Simulation summary

a single Si adatom on Al(100) by r²SCAN+rVV10 -> exchange-reaction energy with a surface atom 0.565 eV
a single Co adatom on one layer of pseudomorphic Cu on Rh(111) by DFT-PBEsol (remark: the added element's arrangement is assumed) -> exchange-reaction energy with a surface atom -0.786 eV